Calculated properties

Within DFT-r2SCAN, tetragonal perovskite SRO (space group I4/mcm) (biaxially strained by -1% in the (110) plane) (remark: without LO-TO splitting) is found to have a top zone-centre optical mode of 690 1/cm.

the tungsten aluminum carbide W₂AlC (space group P6₃/mmc) (biaxially strained by -1.5% in the (101̄0) plane) was studied in PET-MAD-S 1.6 (machine-learned potential) (remark: without LO-TO splitting), where its top zone-centre optical mode equals 629 1/cm.